| formula | symmetry | case | functional | remark | result |
|---|---|---|---|---|---|
| cubic LiCdGa3As4 (lithium cadmium gallium arsenide) | P-43m, cubic | - | r²SCAN+rVV10 | - | bulk modulus K 65 GPa |
| monoclinic MgHf5N6 (magnesium hafnium nitride) | C2/m, monoclinic | - | r²SCAN | - | V/N 11 Å³ per atom |
| tetragonal Gd2Ba6Te3O18 | I4/mmm, tetragonal | - | r²SCAN | - | theoretical density 6.64 g/cm3; E_hull (compound itself excluded from the hull) 14 meV/atom; cohesive energy (E_coh) 5.30 eV atom⁻¹ |
| orthorhombic germanium selenide | - | temperature: 600, bands: hse06, carriers: electrons, doping: 19 | strained cells' levels (r²SCAN, without spin-orbit coupling) | - | electron deformation potential 4.9 eV |
| orthorhombic intermetallic K3SnBi2 | Cmcm, orthorhombic | wavelength: 1064, thickness: 10 | r²SCAN+rVV10 | - | lowest principal plasma energy 0.76 eV; plasma frequency anisotropy ωp,mid/ωp,max along the principal axes 0.97; transparency bandwidth above the lowest plasmon energy 0.00 eV; reflectivity R(λ = 1064 nm) 67 %; −Re(ε)/Im(ε) at a wavelength of 1064 nm 3.62; L* 86 |
| ScMo(BO3)2 | R-3 | temperature: 300 | r²SCAN+U | without scattering by spins | r2SCAN+U Boltzmann-transport lattice thermal conductivity κl along the highest-κ direction at room temperature 24.64 W m-1 K-1; directionally averaged isotopically pure lattice thermal conductivity κ_lat at room temperature from the Boltzmann transport equation with r²SCAN+U 23.70 W m-1 K-1; lattice thermal conductivity along the a axis at room temperature from the Boltzmann transport equation with r2SCAN+U 24.64 W m-1 K-1; r2SCAN+U phonon thermal conductivity in the b direction at room temperature from the Boltzmann transport equation 24.64 W m-1 K-1; c-axis lattice thermal conductivity at room temperature from the Boltzmann transport equation with r2SCAN+U 19.07 W m-1 K-1 |
| tetragonal Zn3MnO4 (zinc manganese oxide) | I-42m, tetragonal | pair: Mn Zn | a learned potential, in random cells that it relaxed and DFT didn't | - | chemical ordering energy from an ML potential on its own optimized structures, without DFT reoptimization 0.0 meV/atom |
| millerite (nickel(II) sulfide) | R3m, rhombohedral | - | r²SCAN | - | shear modulus μ 65 GPa; E-modulus 150 GPa |